Simulation summary

amorphous Zr47Al32Hf21 oxynitride with 17% N | r²SCAN+rVV10 (remark: a learned potential made the glass) | density 5.921 g cm⁻³ | tensile modulus 146 GPa | average coordination number of the cations 5.71 | mean bond length 2.059 angstrom | E_form -3.16 eV atom⁻¹
amorphous Si58Al42 oxynitride with 18% N | r²SCAN+rVV10 (remark: a learned potential made the glass) | density 2.734 g cm⁻³ | tensile modulus 128 GPa | average coordination number of the cations 4.12 | mean bond length 1.724 angstrom | E_form -2.66 eV atom⁻¹
amorphous Ge18Sb16Ga8Se58 | r²SCAN+rVV10 (remark: a learned potential made the glass) | density 4.839 g cm⁻³ | tensile modulus 21.0 GPa | average coordination number 2.79 | mean bond length 2.506 angstrom | E_form -0.262 eV atom⁻¹
amorphous Te0.55Ge0.3Se0.15 | r²SCAN+rVV10 (remark: a learned potential made the glass) | density 5.177 g cm⁻³ | tensile modulus 19.8 GPa | average coordination number 2.66 | mean bond length 2.611 angstrom | E_form 0.00217 eV atom⁻¹
amorphous In0.5Zn0.3Ga0.2Ox | r²SCAN+rVV10 (remark: a learned potential made the glass) | density 6.255 g cm⁻³ | tensile modulus 102 GPa | average coordination number of the cations 4.93 | mean bond length 2.063 angstrom | E_form -1.76 eV atom⁻¹
amorphous Se0.78Ge0.22 | a learned potential | density 3.934 g cm⁻³ | total atom concentration 30.54 atoms/nm³ | average coordination number 2.442
amorphous Ge0.39Se0.39As0.22 | r²SCAN+rVV10 (remark: a learned potential made the glass) | density 4.751 g cm⁻³ | tensile modulus 30.6 GPa | average coordination number 3.01 | mean bond length 2.456 angstrom | E_form -0.0624 eV atom⁻¹
amorphous Hf0.36Nb0.29Y0.29Si0.06O2 | r²SCAN+rVV10 (remark: a learned potential made the glass) | density 6.516 g cm⁻³ | tensile modulus 121 GPa | average coordination number of the cations 6.29 | mean bond length 2.126 angstrom | E_form -3.47 eV atom⁻¹
amorphous Si60Mg40 oxynitride with 46% N | r²SCAN+rVV10 (remark: a learned potential made the glass) | density 2.893 g cm⁻³ | tensile modulus 149 GPa | average coordination number of the cations 4.29 | mean bond length 1.864 angstrom | E_form -2.09 eV atom⁻¹
amorphous Te0.36Se0.33Ge0.21Sb0.1 | r²SCAN+rVV10 (remark: a learned potential made the glass) | density 5.063 g cm⁻³ | tensile modulus 19.8 GPa | average coordination number 2.56 | mean bond length 2.589 angstrom | E_form -0.0696 eV atom⁻¹
amorphous Zr90Hf10 oxide | r²SCAN+rVV10 (remark: a learned potential made the glass) | density 5.982 g cm⁻³ | tensile modulus 148 GPa | average coordination number of the cations 6.62 | mean bond length 2.134 angstrom | E_form -3.68 eV atom⁻¹
amorphous Sn0.59In0.27Ga0.14Ox | r²SCAN+rVV10 (remark: a learned potential made the glass) | density 6.579 g cm⁻³ | tensile modulus 121 GPa | average coordination number of the cations 5.68 | mean bond length 2.076 angstrom | E_form -1.79 eV atom⁻¹
amorphous Al56Si44 oxynitride with 32% N | a learned potential | density 2.831 g cm⁻³ | total atom concentration 84.24 atoms/nm³ | average coordination number of the cations 4.175
(SnO2)0.611(GeO2)0.278(In2O3)0.111 glass | r²SCAN+rVV10 (remark: a learned potential made the glass) | density 6.126 g cm⁻³ | tensile modulus 111 GPa | average coordination number of the cations 5.45 | mean bond length 2.030 angstrom | E_form -1.74 eV atom⁻¹
Ti0.7W0.16Ni0.14 glass | r2SCAN (remark: a learned potential made the glass) | density 7.394 g cm⁻³ | average coordination number 12.5 | mean bond length 2.839 angstrom | E_form 0.0206 eV atom⁻¹
amorphous Mg0.5Si0.3Al0.1Ta0.1O1.5 | a learned potential | density 3.502 g cm⁻³ | total atom concentration 80.65 atoms/nm³ | average coordination number of the cations 4.646
amorphous Ta0.63Ti0.29Sc0.08O2.27 | r²SCAN+rVV10 (remark: a learned potential made the glass) | density 6.532 g cm⁻³ | tensile modulus 106 GPa | average coordination number of the cations 5.70 | mean bond length 1.966 angstrom | E_form -3.14 eV atom⁻¹
amorphous Al0.6Hf0.28Sr0.12O1.58 | r²SCAN+rVV10 (remark: a learned potential made the glass) | density 5.410 g cm⁻³ | tensile modulus 131 GPa | average coordination number of the cations 5.37 | mean bond length 2.035 angstrom | E_form -3.40 eV atom⁻¹
amorphous Al0.5Si0.5O1.75 | r²SCAN+rVV10 (remark: a learned potential made the glass) | density 2.562 g cm⁻³ | tensile modulus 86.5 GPa | average coordination number of the cations 4.17 | mean bond length 1.713 angstrom | E_form -3.04 eV atom⁻¹
amorphous Al0.61Zr0.32Si0.07O1.7 | r²SCAN+rVV10 (remark: a learned potential made the glass) | density 3.905 g cm⁻³ | tensile modulus 134 GPa | average coordination number of the cations 5.11 | mean bond length 1.927 angstrom | E_form -3.33 eV atom⁻¹
amorphous SnInOx (Sn:In = 79:21) | r²SCAN+rVV10 (remark: a learned potential made the glass) | density 6.663 g cm⁻³ | tensile modulus 129 GPa | average coordination number of the cations 5.91 | mean bond length 2.090 angstrom | E_form -1.75 eV atom⁻¹
amorphous Sb0.4S0.37Se0.23 | r²SCAN+rVV10 (remark: a learned potential made the glass) | density 4.501 g cm⁻³ | tensile modulus 18.5 GPa | average coordination number 2.48 | mean bond length 2.552 angstrom | E_form -0.210 eV atom⁻¹
amorphous In0.62Sn0.24Zn0.14Ox | r²SCAN+rVV10 (remark: a learned potential made the glass) | density 6.686 g cm⁻³ | tensile modulus 109 GPa | average coordination number of the cations 5.52 | mean bond length 2.117 angstrom | E_form -1.74 eV atom⁻¹
amorphous Zr54La46 oxynitride with 11% N | r²SCAN+rVV10 (remark: a learned potential made the glass) | density 5.874 g cm⁻³ | tensile modulus 103 GPa | average coordination number of the cations 6.39 | mean bond length 2.311 angstrom | E_form -3.46 eV atom⁻¹
amorphous aluminum hafnium zirconium oxynitride (Hf/(Al+Hf+Zr) = 0.22, Zr/(Al+Hf+Zr) = 0.22, N/(N+O) = 0.11) | r²SCAN+rVV10 (remark: a learned potential made the glass) | density 5.420 g cm⁻³ | tensile modulus 154 GPa | average coordination number of the cations 5.29 | mean bond length 1.980 angstrom | E_form -3.19 eV atom⁻¹
amorphous S0.6As0.21Ga0.19 | r²SCAN+rVV10 (remark: a learned potential made the glass) | density 3.193 g cm⁻³ | tensile modulus 23.1 GPa | average coordination number 2.75 | mean bond length 2.287 angstrom | E_form -0.337 eV atom⁻¹
amorphous In0.51Sn0.29Zn0.12Ge0.08O1.63 | r²SCAN+rVV10 (remark: a learned potential made the glass) | density 6.491 g cm⁻³ | tensile modulus 112 GPa | average coordination number of the cations 5.55 | mean bond length 2.097 angstrom | E_form -1.76 eV atom⁻¹
amorphous Ta70Hf17Ti13 oxide | r²SCAN+rVV10 (remark: a learned potential made the glass) | density 7.383 g cm⁻³ | tensile modulus 97.6 GPa | average coordination number of the cations 5.69 | mean bond length 1.981 angstrom | E_form -3.15 eV atom⁻¹
amorphous Sn0.34Ga0.33Zn0.33O1.51 | r²SCAN+rVV10 (remark: a learned potential made the glass) | density 5.964 g cm⁻³ | tensile modulus 108 GPa | average coordination number of the cations 5.01 | mean bond length 1.995 angstrom | E_form -1.78 eV atom⁻¹
amorphous Si22Ge19As7Se52 | r²SCAN+rVV10 (remark: a learned potential made the glass) | density 3.881 g cm⁻³ | tensile modulus 21.5 GPa | average coordination number 2.88 | mean bond length 2.383 angstrom | E_form -0.233 eV atom⁻¹
amorphous Te-Ge (10 at.% Ge, balance Te) | r²SCAN+rVV10 (remark: a learned potential made the glass) | density 5.575 g cm⁻³ | tensile modulus 18.3 GPa | average coordination number 2.43 | mean bond length 2.786 angstrom | E_form 0.107 eV atom⁻¹
amorphous Te0.71Ge0.15Sb0.14 | r²SCAN+rVV10 (remark: a learned potential made the glass) | density 5.662 g cm⁻³ | tensile modulus 21.3 GPa | average coordination number 2.59 | mean bond length 2.782 angstrom | E_form 0.0493 eV atom⁻¹